DFT results

When an O atom (bonded to 1 In and 3 Zn; 3.27 Å from the defect) at interstitial H (charge +1; as a hydroxyl; nearest metals In at 2.5 Å, In at 2.6 Å, In at 2.7 Å, Zn at 2.9 Å and Ga at 3.2 Å) in amorphous InGaZnO4 of low density (4.75 g/cm³) is calculated with LAK on r²SCAN geometries (remark: such values missed their lab check; a learned potential made the glass), the oxygen-17 quadrupolar coupling C_Q is 3.00 MHz.